{"formula": "Sr2BiTaO6", "sg": "P21/c", "xc": "r²SCAN+rVV10", "calculated E_g [eV]": 2.8}